Calculated properties

| crystal | symmetry | theory | result |
|---|---|---|---|
| orthorhombic Ca2FP | Pmmn | r2SCAN | P 3p orbital occupancy per atom 5.0; VBM-referenced center of mass of the occupied P 3p partial DOS -1.61 eV; F 2p orbital occupancy per atom 5.8; VBM-referenced center of mass of the occupied F 2p partial DOS -7.44 eV |
| tetragonal Bi2FeLa4 | I4/mmm | r2SCAN+rVV10 | Bi 6s orbital occupancy per atom 1.6; occupied Bi 6s band centre relative to EF -10.81 eV; Bi 6p orbital occupancy per atom 3.8; occupied Bi 6p band centre relative to EF -2.37 eV |
| orthorhombic Ba3O4Sn | Pmn2_1 | r2SCAN | Ba 5p orbital occupancy per atom 5.8; VBM-referenced center of mass of the occupied Ba 5p partial DOS -12.12 eV; Sn 5s orbital occupancy per atom 1.4; VBM-referenced center of mass of the occupied Sn 5s partial DOS -5.02 eV; Sn 5p orbital occupancy per atom 1.5; VBM-referenced center of mass of the occupied Sn 5p partial DOS -2.77 eV |
| MgRuAl | I4mm | r2SCAN | Ru 4d orbital occupancy per atom 7.9; occupied Ru 4d band centre relative to EF -1.84 eV; Al 3p orbital occupancy per atom 2.4; occupied Al 3p band centre relative to EF -3.20 eV |
| orthorhombic AgGaS2 | - | r2SCAN | Ag 4d orbital occupancy per atom 9.8; VBM-referenced center of mass of the occupied Ag 4d partial DOS -2.78 eV; Ga 4s orbital occupancy per atom 1.0; VBM-referenced center of mass of the occupied Ga 4s partial DOS -8.02 eV; Ga 4p orbital occupancy per atom 1.7; S 3p orbital occupancy per atom 4.7 |
| tetragonal Co4VZn3 | I4/mmm | r2SCAN | V 3d orbital occupancy per atom 4.0; occupied V 3d band centre relative to EF -2.23 eV; Co 3d orbital occupancy per atom 8.0; occupied Co 3d band centre relative to EF -2.02 eV; Zn 3d orbital occupancy per atom 9.9; occupied Zn 3d band centre relative to EF -7.23 eV |
| monoclinic C6H10GdN3O11P2 | C2/c | r2SCAN+rVV10 | H 1s orbital occupancy per atom 0.6; VBM-referenced center of mass of the occupied H 1s partial DOS -5.23 eV |
| rhombohedral Ba4PuS6 | R-3c | r2SCAN+rVV10 | Ba 5p orbital occupancy per atom 6.0; VBM-referenced center of mass of the occupied Ba 5p partial DOS -12.12 eV; Pu 6d orbital occupancy per atom 2.6; Pu 5f orbital occupancy per atom 5.1; VBM-referenced center of mass of the occupied Pu 5f partial DOS -1.05 eV; S 3p orbital occupancy per atom 5.1 |
| Y2CoZn | P4/mmm | r2SCAN | Y 4d orbital occupancy per atom 2.4; occupied Y 4d band centre relative to EF -1.69 eV; Co 3d orbital occupancy per atom 7.8; occupied Co 3d band centre relative to EF -1.86 eV; Zn 3d orbital occupancy per atom 9.9; occupied Zn 3d band centre relative to EF -7.13 eV |
| wurtzite ZnTe | P63mc | r2SCAN+rVV10 | Zn 3d orbital occupancy per atom 10; VBM-referenced center of mass of the occupied Zn 3d partial DOS -6.98 eV; Te 5s orbital occupancy per atom 1.9; VBM-referenced center of mass of the occupied Te 5s partial DOS -11.26 eV; Te 5p orbital occupancy per atom 5.1; VBM-referenced center of mass of the occupied Te 5p partial DOS -2.53 eV |
| rhombohedral Cs2I6ScTl | R-3 | r2SCAN+rVV10 | Cs 5p orbital occupancy per atom 6.0; VBM-referenced center of mass of the occupied Cs 5p partial DOS -7.51 eV; Tl 6s orbital occupancy per atom 2.0; VBM-referenced center of mass of the occupied Tl 6s partial DOS -3.81 eV; Tl 6p orbital occupancy per atom 1.0; Sc 3d orbital occupancy per atom 1.6 |
| NiTe6O13 | R-3 | r2SCAN+U | Ni 3d orbital occupancy per atom 8.2; VBM-referenced center of mass of the occupied Ni 3d partial DOS -2.65 eV; Te 5s orbital occupancy per atom 1.4; VBM-referenced center of mass of the occupied Te 5s partial DOS -8.27 eV; Te 5p orbital occupancy per atom 1.9; VBM-referenced center of mass of the occupied Te 5p partial DOS -4.49 eV |
| trigonal CdCl6Hf | P-31c | r2SCAN+rVV10 | Cd 4d orbital occupancy per atom 10; VBM-referenced center of mass of the occupied Cd 4d partial DOS -6.42 eV; Hf 5d orbital occupancy per atom 2.4; Cl 3p orbital occupancy per atom 5.4; VBM-referenced center of mass of the occupied Cl 3p partial DOS -1.42 eV |
| Ag2FeGeS4 | I-42m | r2SCAN | Ag 4d orbital occupancy per atom 9.8; VBM-referenced center of mass of the occupied Ag 4d partial DOS -3.60 eV; Fe 3d orbital occupancy per atom 6.4; VBM-referenced center of mass of the occupied Fe 3d partial DOS -2.98 eV; Ge 4s orbital occupancy per atom 1.2; VBM-referenced center of mass of the occupied Ge 4s partial DOS -10.74 eV |
| Y2Ru2Si2B | C2/m | r2SCAN | B 2p orbital occupancy per atom 2.3; occupied B 2p band centre relative to EF -3.11 eV |
| tetragonal I4Li2NaTl | I-42m | r2SCAN+rVV10 | Tl 6s orbital occupancy per atom 2.0; VBM-referenced center of mass of the occupied Tl 6s partial DOS -4.14 eV; Tl 6p orbital occupancy per atom 0.9; I 5p orbital occupancy per atom 5.6; VBM-referenced center of mass of the occupied I 5p partial DOS -1.64 eV |
| orthorhombic GePSc2 | Cmcm | r2SCAN | P 3p orbital occupancy per atom 4.1; occupied P 3p band centre relative to EF -2.90 eV |
| hexagonal AlAsC2Ta4 | P-6m2 | r2SCAN | Ta 5d orbital occupancy per atom 4.0; occupied Ta 5d band centre relative to EF -3.84 eV; Al 3p orbital occupancy per atom 2.2; occupied Al 3p band centre relative to EF -3.33 eV; C 2p orbital occupancy per atom 3.3; occupied C 2p band centre relative to EF -5.35 eV |
| monoclinic C9H4Cl6O4 | P2_1 | r2SCAN+rVV10 | Cl 3p orbital occupancy per atom 5.0; VBM-referenced center of mass of the occupied Cl 3p partial DOS -2.91 eV |
| trigonal Br6HgKSc | P-31c | r2SCAN+rVV10 | K 3p orbital occupancy per atom 6.0; VBM-referenced center of mass of the occupied K 3p partial DOS -11.93 eV; Hg 5d orbital occupancy per atom 10; VBM-referenced center of mass of the occupied Hg 5d partial DOS -5.35 eV; Sc 3d orbital occupancy per atom 1.5; Br 4p orbital occupancy per atom 5.5 |
| IrIn8Bi2 | P-1 | r2SCAN | Ir 5d orbital occupancy per atom 8.2; occupied Ir 5d band centre relative to EF -2.76 eV; In 5s orbital occupancy per atom 1.2; occupied In 5s band centre relative to EF -5.29 eV; In 5p orbital occupancy per atom 1.8; occupied In 5p band centre relative to EF -3.56 eV |
| Ba7Au4P | Cm | r2SCAN | Ba 5p orbital occupancy per atom 6.0; occupied Ba 5p band centre relative to EF -14.38 eV; Au 5d orbital occupancy per atom 9.9; occupied Au 5d band centre relative to EF -4.69 eV; P 3p orbital occupancy per atom 5.0; occupied P 3p band centre relative to EF -1.89 eV |
| tetragonal AlGe3Pd4Sr2 | P-4m2 | r2SCAN | Pd 4d orbital occupancy per atom 9.3; occupied Pd 4d band centre relative to EF -3.55 eV; Al 3p orbital occupancy per atom 2.1; occupied Al 3p band centre relative to EF -2.92 eV; Ge 4s orbital occupancy per atom 1.5; occupied Ge 4s band centre relative to EF -8.75 eV |
| orthorhombic Ge4HfNi4Zr2 | Immm | r2SCAN | Ge 4s orbital occupancy per atom 1.3; occupied Ge 4s band centre relative to EF -9.74 eV; Ge 4p orbital occupancy per atom 3.2; occupied Ge 4p band centre relative to EF -3.87 eV |
| SnTeSe4 | P2/m | r2SCAN+rVV10 | Sn 5s orbital occupancy per atom 1.3; occupied Sn 5s band centre relative to EF -7.93 eV; Sn 5p orbital occupancy per atom 2.1; Te 5s orbital occupancy per atom 2.0; occupied Te 5s band centre relative to EF -11.41 eV; Te 5p orbital occupancy per atom 3.2 |
| monoclinic Ca2CuO6Rh | P2_1/c | r2SCAN | Cu 3d orbital occupancy per atom 9.0; occupied Cu 3d band centre relative to EF -3.40 eV; Rh 4d orbital occupancy per atom 6.7; occupied Rh 4d band centre relative to EF -4.53 eV; O 2p orbital occupancy per atom 5.0; occupied O 2p band centre relative to EF -2.91 eV |
| 4H-S2Sn | P6_3mc | r2SCAN+rVV10 | Sn 5s orbital occupancy per atom 1.2; VBM-referenced center of mass of the occupied Sn 5s partial DOS -7.51 eV; Sn 5p orbital occupancy per atom 2.0; S 3p orbital occupancy per atom 4.5; VBM-referenced center of mass of the occupied S 3p partial DOS -1.91 eV |
| monoclinic La6Ni2Rh | P2_1/c | r2SCAN | Rh 4d orbital occupancy per atom 8.3; occupied Rh 4d band centre relative to EF -3.03 eV |
| tetragonal Al3AuCo2 | P4/mmm | r2SCAN | Co 3d orbital occupancy per atom 8.1; occupied Co 3d band centre relative to EF -2.04 eV; Au 5d orbital occupancy per atom 9.6; occupied Au 5d band centre relative to EF -6.14 eV; Al 3p orbital occupancy per atom 2.4; occupied Al 3p band centre relative to EF -4.59 eV |
| Sr5Cu2N4 | P4/ncc | r2SCAN | Cu 3d orbital occupancy per atom 9.5; VBM-referenced center of mass of the occupied Cu 3d partial DOS -2.70 eV; N 2p orbital occupancy per atom 4.7; VBM-referenced center of mass of the occupied N 2p partial DOS -1.69 eV |
| antiferrodistortive EuO3Ti | - | r2SCAN | O 2p orbital occupancy per atom 4.9; occupied O 2p band centre relative to EF -5.13 eV |
| tetragonal AuNb2Ta | P4mm | r2SCAN | Ta 5d orbital occupancy per atom 3.9; occupied Ta 5d band centre relative to EF -2.16 eV; Nb 4d orbital occupancy per atom 4.3; occupied Nb 4d band centre relative to EF -1.95 eV; Au 5d orbital occupancy per atom 9.5; occupied Au 5d band centre relative to EF -5.44 eV |